[rev-vdW-DF2] bare Ir(111) surface, ordered monolayer of the thiol C11H25NS (R-SH → RS* + ½ H2, R = 11-aminoundecyl), Γ = 5.24 molecules nm⁻², 1/cell (remark: this kind of calculation missed its lab check): monolayer thickness (from the uncoated surface's top atom to the molecules', not counting H) = 17.1 Å
[rev-vdW-DF2] clean (101) facet of anatase-phase TiO2, ordered monolayer of the phosphonic acid C7H9O3P (R-PO(OH)2 → RPO3H* + H*, R = benzyl, H* on a surface anion), Γ = 2.58 molecules nm⁻², 1/cell (remark: this kind of calculation missed its lab check; protons moved, so the layer isn't quite the equation's product): monolayer thickness (from the uncoated surface's top atom to the molecules', not counting H) = 5.4 Å
[rev-vdW-DF2] hydroxylated rutile SnO2(110), with 4.7 terminal OH and 4.7 bridging OH per nm², ordered monolayer of the silanetriol C6H8O3Si (O-H* + R-Si(OH)3 → O-Si(OH)2R* + H2O, R = phenyl), Γ = 4.66 molecules nm⁻², 2/cell (remark: this kind of calculation missed its lab check; sensitive to the slab's thickness; the silanes aren't cross-linked; includes a rearrangement of the surface): monolayer thickness (from the uncoated surface's top atom to the molecules', not counting H) = 5.7 Å
[rev-vdW-DF2] adsorbate-free RuAl(110), ordered monolayer of the thiol C12H23F3S (R-SH → RS* + ½ H2, R = 12,12,12-trifluorododecyl), Γ = 3.19 molecules nm⁻², 2/cell (remark: this kind of calculation missed its lab check; r2SCAN+rVV10's magnetism here may be an artefact): monolayer thickness (from the uncoated surface's top atom to the molecules', not counting H) = 11.7 Å
[rev-vdW-DF2] bare Ag(111) surface, ordered monolayer of the phosphonic acid C12H24F3O3P (R-PO(OH)2 → RPO3H* + ½ H2, R = 12,12,12-trifluorododecyl), Γ = 4.63 molecules nm⁻², 1/cell (remark: this kind of calculation missed its lab check): monolayer thickness (from the uncoated surface's top atom to the molecules', not counting H) = 16.6 Å
[rev-vdW-DF2] bare α-Al2O3(1-102), ordered monolayer of the phosphonic acid C12H27O3P (R-PO(OH)2 → RPO3H* + H*, R = dodecyl, H* on a surface anion), 2.74 molecules per nm², 2 per cell (remark: this kind of calculation missed its lab check; protons moved, so the layer isn't quite the equation's product): monolayer thickness (from the uncoated surface's top atom to the molecules', not counting H) = 10.4 Å
[rev-vdW-DF2] bare monoclinic ZrO2(-111) substrate, ordered monolayer of the phosphonic acid C6H2F5O3P (R-PO(OH)2 → RPO3H* + H*, R = pentafluorophenyl, H* on a surface anion), Γ = 2.25 molecules nm⁻², 1/cell (remark: this kind of calculation missed its lab check; protons moved, so the layer isn't quite the equation's product): monolayer thickness (from the uncoated surface's top atom to the molecules', not counting H) = 7.3 Å
[rev-vdW-DF2] adsorbate-free TiC(100), ordered monolayer of the thiol C10H5F17S (R-SH → RS* + ½ H2, R = 1H,1H,2H,2H-perfluorodecyl), Γ = 2.68 molecules nm⁻², 1/cell (remark: this kind of calculation missed its lab check): monolayer thickness (from the uncoated surface's top atom to the molecules', not counting H) = 11.4 Å
[rev-vdW-DF2] uncoated wurtzite-phase ZnO (10-10), ordered monolayer of the thiol C11H24OS (R-SH → RS* + H*, R = 11-hydroxyundecyl, H* on a surface anion), Γ = 3.98 molecules nm⁻², 2/cell (remark: this kind of calculation missed its lab check): monolayer thickness (from the uncoated surface's top atom to the molecules', not counting H) = 12.3 Å